At the rSCAN level, IrGe [Pnma, no. 62] shows a density of states within about 0.2 eV of the Fermi energy of 0.507 states/eV per atom.
According to r2SCAN meta-GGA, Y2RePt3Si4 [P-4m2, no. 115] (+4.5% biaxial strain in the (001) plane, other dimensions held) has a density of states within about 0.2 eV of the Fermi energy of 0.359 states/eV per atom, a strain energy per atom of 75.65 meV/atom and an average in-plane stress (σxx + σyy)/2 (tensile > 0) of 14.20 GPa.
According to TASK, BePb3Te3S [R3m] (on the lattice of BeHg3Te3S) has a density of states within about 0.2 eV of the Fermi energy of 0.094 states/eV per atom.
At the DFT-LDA level, Ir3Mg4 [R-3m, no. 166] shows a density of states within about 0.2 eV of the Fermi energy of 0.812 states/eV per atom.
At the r²SCAN+SOC level, Sc6CSb [R-3, no. 148] (on the lattice of Ti6CSb) shows a density of states within about 0.2 eV of the Fermi energy of 0.835 states/eV per atom.
At the vdW-DF-cx level, Sc3IrZn2 [P4/mmm, no. 123] shows a density of states within about 0.2 eV of the Fermi energy of 0.713 states/eV per atom.
According to GGA-PBEsol, Mg2PdCu3 [R-3m, no. 166] (on the lattice of Mg2NiCu3) has a density of states within about 0.2 eV of the Fermi energy of 0.312 states/eV per atom.
According to DFT-LDA, cubic perovskite BaVO3 (+3% uniaxial strain along [111]) has a density of states within about 0.2 eV of the Fermi energy of 0.347 states/eV per atom.
At the DFT-LDA level, Cr3Au [Cmmm, no. 65] (remark: not the ground state; doubtful) shows a density of states within about 0.2 eV of the Fermi energy of 0.986 states/eV per atom and a mean carrier speed at the Fermi energy of 3.258 10⁵ m/s.
According to GGA-PBEsol, Mn2Co5Pt [P4mm, no. 99] has a density of states within about 0.2 eV of the Fermi energy of 1.078 states/eV per atom, a spin polarization near EF of -21.09 % and a maximum atom-resolved spin moment of 3.281 μ_B.
At the r²SCAN+D3(BJ) level, MgSc4Al5 [P4/mmm, no. 123] (-1.5% biaxial strain in the (001) plane) shows a density of states within about 0.2 eV of the Fermi energy of 0.562 states/eV per atom, a strain energy per atom of 1.872 meV/atom and an average in-plane stress (σxx + σyy)/2 (tensile > 0) of -0.859 GPa.
According to r²SCAN+SOC, Cu3Au-type ScIr3 has a density of states within about 0.2 eV of the Fermi energy of 0.992 states/eV per atom.
According to rSCAN, Ta2NbSiC4 [P3m1, no. 156] has a density of states within about 0.2 eV of the Fermi energy of 0.453 states/eV per atom.
According to GGA-PBEsol, D022 Pd3In (+3% uniaxial strain along [100]) has a density of states within about 0.2 eV of the Fermi energy of 0.398 states/eV per atom, a mean carrier speed at the Fermi energy of 6.443 10⁵ m/s, a strain energy per atom of 4.225 meV/atom and an axial stress under uniaxial loading (tensile positive) of 3.013 GPa.
At the GGA-PBEsol level, TaIr [P4/nmm, no. 129] shows a density of states within about 0.2 eV of the Fermi energy of 0.862 states/eV per atom and a mean carrier speed at the Fermi energy of 4.189 10⁵ m/s.
According to PBEsol+SOC, TaWCo4Al2 [P4/mmm] has a density of states within about 0.2 eV of the Fermi energy of 0.784 states/eV per atom, a maximum atom-resolved spin moment of 0.922 μ_B and a largest magnitude of the atomic orbital moment μL of 0.061 μ_B.
According to GGA-PBEsol, MgZrZn [P4/nmm] (+1.5% shear strain between [100] and [001]) has a density of states within about 0.2 eV of the Fermi energy of 0.559 states/eV per atom, a strain energy per atom of 0.794 meV/atom and a shear stress τ of 0.860 GPa.
According to GGA-PBEsol, Mo3B4 [Immm, no. 71] has a density of states within about 0.2 eV of the Fermi energy of 0.437 states/eV per atom, a G_VRH of 194.7 GPa, an E_Hill of 487.1 GPa, a Poisson's ratio (Voigt–Reuss–Hill average) of 0.251, a longitudinal sound speed in the polycrystalline material of 8.409 km/s and a shear sound speed (polycrystalline) of 4.849 km/s.
According to revTPSS, Ta2Ni [I4/mmm, no. 139] has a density of states within about 0.2 eV of the Fermi energy of 0.962 states/eV per atom and a mean carrier speed at the Fermi energy of 3.821 10⁵ m/s.
According to r2SCAN meta-GGA, V5Ir [Cmmm] (+3% biaxial strain in the (100) plane, other dimensions held) has a density of states within about 0.2 eV of the Fermi energy of 0.854 states/eV per atom and an average in-plane stress (σxx + σyy)/2 (tensile > 0) of 13.22 GPa.
At the GGA-PBEsol level, Mn4SnC2As [P-6m2, no. 187] (on the lattice of Mn4GeC2As) shows a density of states within about 0.2 eV of the Fermi energy of 0.623 states/eV per atom, a spin polarization near EF of -23.81 %, a maximum atom-resolved spin moment of 1.809 μ_B, a magnetocrystalline anisotropy energy E_MCA (positive favors an easy axis) of -0.022 meV/atom, a magnetocrystalline anisotropy energy density (positive for an easy axis) of -0.325 MJ/m³ and an orbital magnetic moment of the most magnetic element of 0.004 μ_B.
At the r2SCAN meta-GGA level, BaBiS3 [P-1, no. 2] shows a density of states within about 0.2 eV of the Fermi energy of 0.177 states/eV per atom.
According to GGA-PBEsol, Rh5Ni2 [I4/mmm, no. 139] (at 4 GPa) has a density of states within about 0.2 eV of the Fermi energy of 1.544 states/eV per atom, a spin polarization near EF of -6.65 % and a maximum atom-resolved spin moment of 0.186 μ_B.
According to r²SCAN+rVV10, NbTi2SSe5 [P3m1, no. 156] (+3% biaxial strain in the (0001) plane) has a density of states within about 0.2 eV of the Fermi energy of 0.461 states/eV per atom, a strain energy per atom of 17.06 meV/atom and an average in-plane stress (σxx + σyy)/2 (tensile > 0) of 4.187 GPa.